Calculated properties

polar o-HfO2 (010) (bulk Pmn2_1, free-standing slab, 6 cation layers), indexed with a = 3.4 Å, b = 5.1 Å, c = 3.8 Å, coverage of 2 H2O per 26 Å² on each surface; r2SCAN+rVV10 (remark: not checked against measurements); average bond length of 2-fold coordinated surface O 1.98 angstrom; mean QTAIM charge of surface O with 2 nearest-neighbour cations -1.24 e; average bond length of 4-fold coordinated surface O 2.21 angstrom; mean QTAIM charge of surface O with 4 nearest-neighbour cations -1.35 e; average M–OH bond length for surface OH coordinated to 2 cations 2.24 angstrom; average Bader charge on surface OH groups coordinated to 2 metal atoms -0.69 e
β-Si3N4(0001) termination carrying 6.0 NH2 + 6.0 NH per nm², surface N atom (bonded to H and Si, and to B of the adsorbate; donating an H bond to N; level with the adsorbate-free surface's top heavy atom) beside the adsorbed product of the step N-BCl2* + N2H4 → N-BCl(NHNH2)* + HCl (earlier: BCl3 binds at N-H and loses Cl as HCl), areal coverage of 0.67 per square nanometer; HSE06 ΔSCF on r2SCAN+rVV10 geometries (remark: its lab check passed, but had no case like this; the product may have lower forms); N 1s BE (vs. E_vac of the adsorbate-free surface, one-point calibration to experiment) 401.59 eV; N 1s binding energy shift relative to the substrate peak 1.15 eV
GaAl3P4 in P-43m, Ca on Ga's site, an ordered alloy; DD-RSH-CAM (remark: not converged with the cell's size; a lower state may be missing; this method missed its lab check on levels); zero-phonon line (ZPL) for electron capture at q = 0 1.96 eV; dFC (electron capture, initial charge state 0) 0.26 eV; average phonon energy for electron capture in charge state 0 35 meV; Huang–Rhys factor S (lower bound, electron capture, q = 0) 7.4; classical CC-diagram barrier to nonradiative electron trapping by a defect of charge 0 2.77 eV; luminescence band maximum for radiative capture of an electron by the defect with charge 0 1.70 eV
fluorinated beta-phase Ga2O3(010) carrying 2.9 on-top F and 8.7 bridging F per nm², etch step HCl(g) → Cl (on 1 Ga) + H (on 1 O) (HCl splitting its H-Cl bond, starting over Ga and O), A_cell = 1.37 nm²; transition-state theory on r2SCAN+rVV10 (remark: not checked against measurements; the surface is metastable, as it has a lower form); log base 10 of the number of barrier crossings per second per open site from the gas at 600 °C and 1 Torr 4.0; log10 of the rate constant in s⁻¹ for reaction from the adsorbed state at 25 °C 5.3; log10 of the rate constant in s⁻¹ for reaction from the adsorbed state at 250 °C 8.4; log10 of the rate constant in s⁻¹ for reaction from the adsorbed state at 600 °C 10.1
Al2Pt in Fm-3m, Al-site Si (SiAl), chemical-potential range limited by precipitation of the pure elements or by vacancies forming spontaneously, without other compounds as competing phases; PBEsol on r2SCAN geometries (remark: not checked against measurements); Si impurity formation energy in the Pt-rich limit, referenced to bulk Si -1.02 eV; Si impurity formation energy in the Al-rich limit, referenced to bulk Si 0.28 eV
Co monomer on Au(100); r2SCAN+rVV10 (remark: this method missed its lab check on barriers); hopping diffusion barrier E_hop along the lowest-barrier direction 0.974 eV; exchange diffusion barrier with a surface atom 0.254 eV
amorphous In-Ga-Zn oxide (In:Ga:Zn = 2:3:1), O atom (bonded to 1 In, 1 Ga and 2 Zn; 3.13 Å from the defect) at interstitial H (charge -1; as H on metal; nearest metals Zn at 1.6 Å, Zn at 1.8 Å, In at 2.6 Å, Ga at 3.1 Å and Ga at 3.4 Å); HSE06 on r2SCAN geometries (remark: such values missed their lab check; a learned potential made the glass; usually not the lowest form at this charge; includes a lasting rearrangement of the glass); C_Q(¹⁷O) 2.02 MHz
Ru replacing Al at the Σ9 (221) symmetric tilt boundary about [1-10] in CsCl-type NiAl, 0.74 nm² per solute atom; r2SCAN (remark: not checked against measurements; the cut leaves faces that lie above the crystal's plain ones); Rice-Wang embrittlement energy per solute atom, signed negative for embrittlers and positive for cohesion enhancers, solute at its lowest-energy site on either fracture surface 0.18 eV; ΔW_sep (solute at its lowest-energy fracture-surface site) 0.04 J/m²; free-surface segregation energy ΔE_seg^FS in NiAl, relative to the solute on a substitutional bulk site, for the most stable site on either fracture surface (negative = segregation favored) -0.79 eV
BAs (F-43m) with Si on 3.12% of the As sites (1.1×10²¹ cm⁻³), periodic array of neutral dopants, at the undoped r2SCAN lattice, no spin-orbit coupling; HSE06 on r2SCAN geometries (remark: not checked against measurements); εv − εF 0.380 eV; conduction band minimum relative to the Fermi level 2.117 eV
the reaction AlH3(N(CH3)3)* → AlH2(N(CH3)3)* + H* on Al-terminated Ni2Al3(10-11); optB88-vdW//rev-vdW-DF2 (remark: this method puts whole depositions too far uphill); reaction energy for separately adsorbed reactants and products 0.06 eV
gaseous GeCp(OH), name: (cyclopentadienyl)(hydroxo)germanium; binary-encounter-Bethe (BEB) theory on G0W0 levels//ωB97X-D3(BJ) (remark: not checked against measurements); electron impact energy at maximum σ_ion 70 eV
HfO2:S in the polar Pca21 orthorhombic phase, 3.12% anion-site substitution, Hf32O62S2 cell relaxed to zero stress, spatially uniform P reversal passing through the tetragonal configuration; HSE06 on r2SCAN+rVV10 geometries (remark: not checked against measurements; the tetragonal structure is distorted); ΔEsw (switching barrier) 92.0 meV per formula unit
Zn3MgSe4 in P-43m, Mg-site Cu (CuMg), ordered alloy, elemental reference states for all atomic chemical potentials; r2SCAN with HSE06 band edges (remark: not checked against measurements); ΔHf (EF = E_VBM + Eg/2) 2.78 eV; most stable charge state with the Fermi level at midgap -1 e
α-AlF3(01-12) at its sixfold site, reaction Al(OiPr)2* + F* → Al vacancy + AlF(OiPr)2(g) at a top Al atom (originally bonded to 6 F), 1.92 nm² cell; r2SCAN+rVV10 (remark: not checked against measurements; a state may be metastable); E_des of the etch product 6.37 eV
the reaction SiBr3Cl* → SiBr3* + Cl* on Si-terminated ZrSi2(021) (axes c < a < b); rev-vdW-DF2 (remark: not checked against measurements); reaction energy for separately adsorbed reactants and products -1.74 eV
monoclinic ZrO2, N–F defect pair (NO–FO), charge -1, spin 1/2, on the O site with 4 Zr at a mean 2.21 Å and the O site with 3 Zr at a mean 2.09 Å, about C1 symmetry, nucleus: O with 4 Zr at 2.14 to 2.27 Å, 3.87 Å from the atom with the most spin; PBEsol on HSE06 geometries; isotropic ¹⁷O hyperfine constant A_iso 0.29 MHz; ¹⁷O anisotropic hfi parameter (A∥ − a)/2 -3.17 MHz; quadrupolar coupling constant χ of oxygen-17 -0.60 MHz; net unpaired spin inside the atomic Voronoi polyhedron 0.034 electrons
c-Si, Cr–Au defect pair (Cr_i–Au_Si), charge +1, spin 1, about C3v symmetry, nucleus: Si with 4 Si at 2.34 to 2.35 Å, 4.82 Å from the atom with the most spin, mean of 3 alike; HSE06 (remark: may be spin-contaminated); net unpaired spin inside the atomic Voronoi polyhedron -0.016 electrons; Ns↑ − Ns↓ in the atom's PAW sphere 0.001 electrons; net p-electron spin within the atom's projector augmented-wave sphere -0.011 electrons
In_Hf near the a-HfO2/a-In2O3 interface, 0.4 Å deep in the a-HfO2 layer measured from interface 1, bonded to 6 O; HISS (remark: one site in one model; shallow levels aren't counted); preferred charge state for a Fermi level at the valence band top of amorphous In2O3 1 e; q at EF = E_CBM of amorphous In2O3 -1 e
silicon at a Σ5 (001) twist grain boundary in face-centered cubic aluminum, replacing Al, 2.51 solute atoms per nm²; PBEsol + Landauer transport (remark: the same calculation in r2SCAN missed its lab check on pure metals' clean boundaries; the solute changed the boundary's structure; may not be converged); increase in resistance-area product over the clean boundary 0.012 fΩ m²; area-specific resistance 0.234 fΩ m²; mean electron reflectance 26.5 %; G/A (Landauer) 1.133 ×10¹⁵ S/m²
ZrHfO4 in Pc, Hf-site La (LaHf), total magnetic moment 2 μB for q = +1 and 1 μB for q = 0; r2SCAN (remark: the same atoms are lower as another defect; from an extrapolated curve; such values missed their lab check); Franck–Condon shift dFC in charge state +1, from the geometry of charge state 0 0.70 eV; electron–phonon coupling strength (Huang–Rhys factor) in charge state +1, from the geometry of charge state 0 21
gas-phase abstraction Si(CH3)3(N(CH3)2) + O → Si(CH2)(CH3)2(N(CH3)2) + OH; transition-state theory with Eckart tunneling on PW6B95-D3(BJ)//ωB97X-D3(BJ); common logarithm of the high-pressure limiting rate coefficient in cm³ molecule⁻¹ s⁻¹ at 100 °C -12.7; common logarithm of the high-pressure limiting rate coefficient in cm³ molecule⁻¹ s⁻¹ at 200 °C -12.6; common logarithm of the high-pressure limiting rate coefficient in cm³ molecule⁻¹ s⁻¹ at 300 °C -12.5; common logarithm of the high-pressure limiting rate coefficient in cm³ molecule⁻¹ s⁻¹ at 400 °C -12.4
fcc Cu Σ5(210)[001] STGB (Al on a host site at the boundary), boundary decorated with one Al atom per 0.14 nm², elongated along its normal at 0 K with the cross-section held fixed, bicrystal cell of 30 sites, smallest width 3.6 Å, interboundary distance 12 Å, strain computed from the undecorated bicrystal's length; r2SCAN; distance between the Al-Cu neighbours that the load stretches most (at the highest stress) 3.56 Å; maximum cavity radius at peak stress, measured to the closest nucleus 2.3 angstrom; largest lateral slip between neighbouring atoms at the highest stress 0.2 angstrom
extra W atom in hydrogenated amorphous silicon carbide (SiC:H) with 42% H, Fermi level in the centre of the gap; r2SCAN+rVV10 on r2SCAN geometries (remark: not checked against measurements; the glass is a bond-switching model; no lower charge was tried); ground-state charge state 0.00 e
rutile SnO2, Sn-site Sc (ScSn), total magnetic moment 1 μB for q = 0 and 0 μB for q = -1; HSE06 + one-dimensional multiphonon theory (remark: the carrier changes its orbital on the way; other routes probably dominate; such values missed their lab check badly, and real capture can be far faster); electron-capture cross section of the 0 charge state at 300 K, direct multiphonon process 2.2e-22 cm²; electron-capture cross section of the 0 charge state at 150 K, direct multiphonon process 4.8e-23 cm²; electron-capture cross section of the 0 charge state at 450 K, direct multiphonon process 6.4e-22 cm²; Cn (300 K, direct multiphonon capture, defect charge q = 0 before capture) 5.4e-15 cm³/s; Eσ for electron capture near 300 K, initial charge state q = 0 0.07 eV